Formula, Symmetry, Case, Theory, Result, measured
VMo, Pm-3m, "m/n superlattice, m = 1, n = 1", HSE06, volume 14.1 Å³ per atom, -
CaAl2Si2, P6_3/mmc, -, PBEsol, elastic constant C33 93.78 GPa; elastic constant C44 27.03 GPa; Poisson's ratio (Hill average) 0.273; longitudinal speed of sound in a polycrystal 6.729 km/s; transverse speed of sound in a polycrystal 3.758 km/s; elastic Debye temperature 454.2 K, "CaAl2Si2 (CaAl2Si2 type, P-3m1): Debye temperature = 390 K (calorimetric, relaxation calorimetry)"